Computed values

Crystal	Case	Functional	Remark	Deformation energy of the surface [eV]	Deformation energy of the adsorbate [eV]	Interaction energy of the deformed adsorbate and surface [eV]	Nonlocal dispersion term of the adsorption energy [eV]
C2H6 adsorbed on dried amorphous SiO2, with strained, exposed Si and 1.4 free OH per nm²	coverage 0.69 per nm², intact	r2SCAN+rVV10	one small patch, and a learned potential made the glass; the surface is metastable, as it has a lower form	0.01	0.01	-0.36	-0.23